Computed values

the filling of voids (r2SCAN) gives Cu2S (space group P43212) (element: Cu) a number of Cu atoms inserted per formula unit of 1.